Simulation summary

crystal	space group	system	method	remark	result
titanium	P6$_{3}$/mmc, #194	free-standing 0.76 nm thick (10-10) film, 6-atomic-layer slab, Ti termination on both sides, each cut 0.85 Å above the adjacent layer, 300 K, current ∥ [1-210]	PBEsol on rescaled r2SCAN geometries	not checked against measurements; a lower magnetic state may have been missed; the relaxation wasn't fully converged; functionals differ widely on its moments	width-normalised Sharvin conductance G$_{Sh}$/W 10.3 G₀/nm; ballistic conductance per unit area 1.06 ×10¹⁵ S/m²; ratio of ballistic conductance per cross-sectional area to that of the bulk 1.63; CRTA conductivity divided by the bulk value at identical τ 1.23; majority-spin fraction of the ballistic conductance 54 %
CuAl2	I4/mcm	free-standing 0.75 nm thick (101) film, 12 atomic layers, both faces Al-terminated and cut 0.34 Å above the next Cu layer, with 4.3 F atoms/nm² adsorbed in an ordered layer on the top face, 300 K, current along [010]	RPBE on rescaled r2SCAN geometries	not checked against measurements	G$_{ball}$/W (ΔE$_{F}$ = -0.2 eV) 5.93 G₀/nm; G$_{ball}$/W (ΔE$_{F}$ = -0.1 eV) 6.00 G₀/nm; G$_{ball}$/W (ΔE$_{F}$ = +0.1 eV) 5.98 G₀/nm; G$_{ball}$/W (ΔE$_{F}$ = +0.2 eV) 5.73 G₀/nm
zirconium disilicide	Cmcm, #63	free-standing 3.22 nm thick (010) film, 21-atomic-layer slab, both surfaces Si-terminated, unrelaxed spacing of 2.14 Å to the subsurface Zr layer, T = 300 K, transport along [001]	PBEsol on rescaled r2SCAN geometries	not checked against measurements	width-normalised Sharvin conductance G$_{Sh}$/W 16.5 G₀/nm; ballistic conductance per unit area 0.400 ×10¹⁵ S/m²; ratio of ballistic conductance per cross-sectional area to that of the bulk 1.06; CRTA conductivity divided by the bulk value at identical τ 0.913
PtAl	P2$_{1}$3, #198	free-standing 1.22 nm thick (100) film, 10-atomic-layer slab, both sides Al/Pt-terminated and cleaved 0.92 Å above the next Al/Pt plane, top side covered by an ordered H overlayer (4.2 atoms nm⁻²), at 300 K, current parallel to the less conductive in-plane <100> axis	r2SCAN	not checked against measurements	G$_{ball}$/W (ΔE$_{F}$ = -0.2 eV) 4.06 G₀/nm; G$_{ball}$/W (ΔE$_{F}$ = -0.1 eV) 4.00 G₀/nm; G$_{ball}$/W (ΔE$_{F}$ = +0.1 eV) 4.79 G₀/nm; G$_{ball}$/W (ΔE$_{F}$ = +0.2 eV) 4.94 G₀/nm